| crystal | system | functional | remark | result |
|---|---|---|---|---|
| monoclinic HfO2(010) between W(110) electrodes | model's 4 W atoms bonded to nine W and one O in the electrode in a stack | PBEsol on r2SCAN geometries | atoms' shifts narrowly missed their lab check; one small model of the interface | mean initial-state W 4f binding-energy shift (relative to the mean line inside the electrode) 0.11 eV; lowest initial-state W 4f binding-energy shift (relative to the mean line inside the electrode) -0.13 eV; highest initial-state W 4f binding-energy shift (relative to the mean line inside the electrode) 0.45 eV |
| non-crystalline In–Ga–Zn oxide with [In]:[Ga]:[Zn] = 1:1:4 | O atom (bonded to 2 Ga and 1 Zn; 3.98 Å from the defect) at interstitial H (charge +1; as a hydroxyl; nearest metals Zn at 2.3 Å, Ga at 2.4 Å, Ga at 2.7 Å, Zn at 2.8 Å and Zn at 3.2 Å) | HSE06 on r2SCAN geometries | such values missed their lab check; a learned potential made the glass; includes a lasting rearrangement of the glass | quadrupole coupling C_Q of ¹⁷O 5.12 MHz |
| aqueous conversion of [LaCl(H2O)7]²⁺ (square antiprismatic, singlet) to [LaCl(H2O)6]²⁺ (capped octahedral, singlet) | balanced with H2O(l) | LC-ωPBE-D3(BJ)/SMD//B3LYP-D4 with no outer waters | not checked against measurements | standard Gibbs energy change at 25 °C 3.8 kJ/mol |
| an isolated pair of neutral F and Ge atoms | lowest electronic state found, spin-unrestricted | scalar-relativistic ωB97M-V | unlike r2SCAN's | net number of unpaired spins (0.15 Å apart) 1 |